Simulation summary

r²SCAN run on CoMnSb (P4/nmm) finished: colour CIELAB (L*) = 72, colour CIELAB (a*) = 3, colour CIELAB (b*) = 0.00, colour CIELAB (C*) = 3
r2SCAN+U run on OsNiF6 (R-3) finished: field gradient Vzz (Ni) = -2.07 ×10²¹ V/m², field gradient's asymmetry (Ni) = 0.60, quadrupole coupling size (Ni) = 8.10 MHz, highest NQR line (Ni) = 4.29 MHz, field gradient Vzz (F) = 15.7 ×10²¹ V/m², field gradient's asymmetry (F) = 0.06
r2SCAN shifted to the HSE06 gap run on Cr2Bi6O15 (Ccc2) finished: refractive index at long wavelengths = 2.22, electronic permittivity = 4.95, refractive index at 589 nm = 2.32, birefringence at long wavelengths = 0.052, birefringence at 589 nm = 0.068, Abbe number = 16
r²SCAN run on SnAgTm (P-62m) finished: unscreened plasma energy of free electrons = 1.74 eV, least unscreened plasma energy over polarisations = 1.41 eV, lowest plasmon = 13.61 eV, sunlight absorbed by an opaque piece = 50 %, daylight through a 10 nm film = 21 %, width of hyperbolic range = 0.00 eV
r²SCAN run on PtPdSr4 (I41/amd) finished: states at Fermi level with spin-orbit coupling = 0.09 per eV per atom
r²SCAN run on YGeSe (P4/nmm) finished: nearest neighbours (Ge–Ge) = 2.73 Å, nearest neighbours (Y–Se) = 2.86 Å
r²SCAN run on Sc8AsSe3S4 (R-3m) finished: width of hyperbolic range = 0.00 eV, mean interband ε2 from 800 to 2500 nm = 18
r2SCAN+U run on U2(C2O4)F6·2H2O (C2/c) finished: electrons per atom (filled shells, C 2p) = 1.8, band centre from the valence band top (filled shells, C 2p) = -7.19 eV, electrons per atom (filled shells, O 2p) = 4.7, band centre from the valence band top (filled shells, O 2p) = -4.37 eV, electrons per atom (filled shells, F 2p) = 5.5, band centre from the valence band top (filled shells, F 2p) = -4.41 eV